When a Zn atom (bonded to 4 O; 2.95 Å from the defect) at interstitial H (charge -1; as H on metal; nearest metals Zn at 1.6 Å, Zn at 1.8 Å, Zn at 3.0 Å, Zn at 3.6 Å and Ga at 3.7 Å) in amorphous In-Ga-Zn oxide (In:Ga:Zn = 3:1:2) is calculated with HSE06 on r2SCAN geometries (remark: such values missed their lab check; a learned potential made the glass; usually not the lowest form at this charge; includes a lasting rearrangement of the glass), the quadrupole coupling C_Q of ⁶⁷Zn is -28.1 MHz.
We ran r2SCAN on interstitial Be at the threading mixed (a+c) dislocation in GaN (gallium(III) nitride) [P63mc] (b = 1/3⟨11-23⟩, line direction [0001], slip plane (1-100), lowest-energy core found, one defect every 10.4 Å along the line) (remark: not checked against measurements) and found that its transition level above the bulk valence band (+2/0, at the core) is 1.04 eV.